First-principles data

compound; system; functional; remark; result
the aqueous cleavage of the Si-Si bond of SiH(SiH3)2-SiH3 (a cluster model of silicon) by F⁻; 3 further explicit waters, etchant at 1 mol/L, associative path; ωB97M-V/SMD//B3LYP-D4; "this method missed its lab check; the change with temperature is unreliable"; "ΔG‡ at 80 °C (maximum rise in G from the reactants or any prior minimum) 120.1 kJ/mol; log10 of the Eyring rate constant per bond (s⁻¹) at 80 °C and 1 M etchant -4.9"
aqueous reaction of H₃PO₄ with Si(NHSiH₃)(NH₂)₂–NH₂ (a molecular model of silicon nitride) to cleave the Si–N linkage; with 3 extra explicit water molecules and 1 M etchant, via an associative route; ωB97M-V/SMD//B3LYP-D4; "this method missed its lab check; the change with temperature is unreliable; ωB97M-V's Si-N barriers are far below those from measured etch rates"; "activation free energy at 80 °C (largest rise from the reactants or any earlier minimum, on or off the pathway) 38.1 kJ/mol; activation free energy at 160 °C (largest rise from the reactants or any earlier minimum, on or off the pathway) 38.4 kJ/mol"
aqueous-phase hydrolysis of the Si-C linkage by H₃O⁺ in the Si(OH)₃-CH₃ cluster representing a low-κ organosilicate dielectric; extra explicit H2O: 2, etchant: 1 mol/L, mechanism: dissociative; ωB97M-V/SMD//B3LYP-D4; "this method missed its lab check; the change with temperature is unreliable; probably too high, as the hydronium must stay beside the bond"; "ΔG‡ at 80 °C (maximum rise in G from the reactants or any prior minimum) 173.2 kJ/mol; log10 of the Eyring rate constant per bond (s⁻¹) at 80 °C and 1 M etchant -12.8; ΔG‡ at 160 °C (maximum rise in G from the reactants or any prior minimum) 186.4 kJ/mol; log10 of the Eyring rate constant per bond (s⁻¹) at 160 °C and 1 M etchant -9.5"
aqueous cleavage of the Si-O bond of Si(CH3)(OH)2-OSiH3 (a cluster model of a low-k organosilicate) by H2O2 (keeping its O-O bond); with 3 extra explicit water molecules and 1 M etchant, via an associative route; ωB97M-V/SMD//B3LYP-D4; "this method missed its lab check; the change with temperature is unreliable"; "ΔG‡ at 80 °C (maximum rise in G from the reactants or any prior minimum) 113.6 kJ/mol; log10 of the Eyring rate constant per bond (s⁻¹) at 80 °C and 1 M etchant -3.9"